ordered W0.25Mo0.75Se2 (Pmm2) by HSE06@PBE -> calculated maximum bandgap in the neighbourhood of the Fermi energy 1.325 eV, calculated electronic gap between occupied and empty levels 1.325 eV